Compound & System & Functional & Remark & Result \\
\hline
Sr-doped polar orthorhombic HfO$_{2}$ (Pca2₁) with Sr on 3.12% of cation sites and charge-compensating vacancies on 1.56% of O sites & (111) film at -2% biaxial strain, one quasi-random Hf31SrO63 cell & DFT-r2SCAN & not checked against measurements & computed E$_{g}$ (counting any defect levels) 4.23 eV \\
a-In-Zn-O (In:Zn = 2:1) containing an O_i defect & charge -2, as an oxide ion, with O bonded to Zn at 1.91 Å, In at 2.12 Å, In at 2.13 Å, In at 2.30 Å & DFT-r2SCAN & a learned potential made the glass & harmonic wavenumber of the highest localised defect vibration (host immobilised) 646 1/cm; Bader charge of that O -1.28 e \\
WCl$_{6}$ on a clean silicon (100) surface, p(2×2) reconstruction with asymmetric (buckled) dimers & coverage 0.85 per nm², reacted: split into WCl3 (on Si) and 3 × Cl (on Si), 3 W-Cl bonds opened & ωB97M-V//r²SCAN+rVV10 & the same calculation in r2SCAN+rVV10 missed its lab check; other products may be lower & reactive adsorption energy relative to the gas-phase molecule (negative = exothermic) -6.85 eV \\
the product complex of the gas-phase ligand exchange Ir(acac)(CO)2 + AlI3 → IrI(CO)2 + Al(acac)I2 & singlet; acac: acetylacetonate & ωB97X-D3(BJ) & - & d(Al–O) for the bond formed by the reaction 1.78 Å; Al-O Mayer bond order (bond formed by the reaction) 1.73 \\